DFT results

B2 iron monoaluminide (+2.4% biaxial strain in (001), no Poisson relaxation) was studied in CHGNet 0.3.0 (machine-learned potential), where its E_strain equals 11.00 meV/atom and its average in-plane stress (tensile positive) equals 6.383 GPa.
Within GGA-PBE, GeSiO4 [P21] (+3% uniaxial strain along [100], other dimensions held) is found to have an E_strain of 1.907 meV/atom and a longitudinal stress in uniaxial tension (+) or compression (−) of 1.586 GPa.
Within GGA-PBEsol, trigonal tellurium [P3121] (+2% biaxial strain in (0001), no Poisson relaxation) is found to have an E_strain of 3.950 meV/atom and an average in-plane stress (tensile positive) of 1.158 GPa.
CuPt-ordered GaInAs2 [R3m] (+4.5% biaxial strain in (0001), no Poisson relaxation) was studied in PET-OMat-S (machine-learned potential), where its E_strain equals 39.09 meV/atom and its average in-plane stress (tensile positive) equals 4.657 GPa.
Within SevenNet-l3i5 (machine-learned potential), TiHfSr2O6 [Pmm2] (under +2.4% shear between [001] and [010]) is found to have an E_strain of 1.716 meV/atom and a τ_shear of 1.717 GPa.
Sn5O6 [P21/c] (+3.6% [001] uniaxial strain, lateral dimensions fixed) was studied in rev-vdW-DF2, where its E_strain equals 6.024 meV/atom and its longitudinal stress in uniaxial tension (+) or compression (−) equals 3.217 GPa.
zinc-blende SiGe [F-43m] (+1.2% biaxial strain in the (110) plane) was studied in DFT-LDA, where its E_strain equals 3.607 meV/atom and its average in-plane stress (tensile positive) equals 2.308 GPa.
Within GGA-PBEsol, MoW2O9 [Cmmm] (-0.75% strain applied along the [001] axis) is found to have an E_strain of 1.668 meV/atom and a longitudinal stress in uniaxial tension (+) or compression (−) of -4.424 GPa.
In3Sc4N7 [C2/m] (+2% strain applied along the [010] axis) was studied in r²SCAN, where its E_strain equals 3.651 meV/atom and its longitudinal stress in uniaxial tension (+) or compression (−) equals 4.760 GPa.
Within r²SCAN, Hf2Ge [I4/mcm] (+3% biaxial strain in the (100) plane) (remark: doubtful) is found to have an E_strain of 30.28 meV/atom.
Y2SiGeO7 [Cm] (-3% uniaxial strain along [010]) was studied in GGA-PBEsol, where its E_strain equals 3.487 meV/atom and its longitudinal stress in uniaxial tension (+) or compression (−) equals -2.556 GPa.
Ta3Nb3Br16 [Cm] (+0.5% biaxial strain in the (001) plane) was studied in SevenNet-l3i5+D3(BJ) (machine-learned potential), where its E_strain equals 0.490 meV/atom and its average in-plane stress (tensile positive) equals 0.606 GPa.
Within PET-OMat-S (machine-learned potential), rock-salt TiN [Fm-3m] (-0.5% uniaxial strain along [001]) is found to have an E_strain of 0.364 meV/atom and a longitudinal stress in uniaxial tension (+) or compression (−) of -2.407 GPa.
Zn4CuMgO6 [P3m1] (-1.5% biaxial strain parallel to (0001)) was studied in MACE-MPA-0 (machine-learned potential), where its E_strain equals 3.638 meV/atom and its average in-plane stress (tensile positive) equals -3.208 GPa.
Within PET-MAD-S 1.6 (machine-learned potential), In6As5Sb [Pm] (under +4.5% shear between [010] and [100]) is found to have an E_strain of 4.843 meV/atom and a τ_shear of 1.196 GPa.
IrCo [R-3m] (-1.6% biaxial strain in the (0001) plane) was studied in PET-OMat-S (machine-learned potential), where its E_strain equals 10.85 meV/atom and its average in-plane stress (tensile positive) equals -8.494 GPa.